First-principles data

Within LDA, the (100) surface of MgSiO3 (C2/m) (15.5 Å film) is found to have a theoretical bandgap of 3.11 eV. In experiments on bulk MgSiO3 (enstatite, Pbca), the band gap is 8.8 eV (300 K, normal-incidence specular reflectance).